DFT results

KAu2P (space group No. 122) by PET-OMat-S (machine-learned potential) → energy of formation -0.4 eV per atom